{"compound": "α-cristobalite SiO2(101) surface with 4.9 F atoms per nm²", "system": "recoil ejection of O from the surface, kick 50° from the outward normal at a random open azimuth to the O atom, which has 2 O-Si bonds to the surface and lies 1.42 Å below the highest atom, 1.63 nm² cell at 0 K", "method": "r²SCAN molecular dynamics", "remark": "not checked against measurements", "estimated outward kinetic energy of the ejected O atom after a recoil of 14.05 eV [eV]": 0.18, "estimated outward kinetic energy of the ejected O atom after a recoil of 21.16 eV [eV]": 3.99}
{"compound": "bare amorphous InGaZnO4", "system": "recoil ejection of O from the surface, kick along the outward normal to the O atom, which has 1 O-In and 1 O-Ga bonds to the surface and is outermost, 1.16 nm² cell at 0 K", "method": "r²SCAN molecular dynamics", "remark": "not checked against measurements; a learned potential made the glass", "estimated outward kinetic energy of the ejected O atom after a recoil of 6.035 eV [eV]": 0.20, "estimated outward kinetic energy of the ejected O atom after a recoil of 8.094 eV [eV]": 2.34}
{"compound": "bare α-Al2O3(1-102)", "system": "recoil ejection of O from the surface, kick along the outward normal to the O atom, which has 3 O-Al bonds to the surface and is outermost, 1.22 nm² cell at 0 K", "method": "r²SCAN molecular dynamics", "remark": "not checked against measurements", "estimated outward kinetic energy of the ejected O atom after a recoil of 11.69 eV [eV]": 0.26, "estimated outward kinetic energy of the ejected O atom after a recoil of 13.66 eV [eV]": 2.76}
{"compound": "rearranged form of bare monoclinic HfO2(001)", "system": "recoil ejection of O from the surface, kick 25° from the outward normal at a random open azimuth to the O atom, which has 2 O-Hf bonds to the surface and is outermost, 1.06 nm² cell at 0 K", "method": "r²SCAN molecular dynamics", "remark": "not checked against measurements", "estimated outward kinetic energy of the ejected O atom after a recoil of 10.83 eV [eV]": 0.22, "estimated outward kinetic energy of the ejected O atom after a recoil of 11.58 eV [eV]": 0.82, "estimated outward kinetic energy of the ejected O atom after a recoil of 15.33 eV [eV]": 3.85}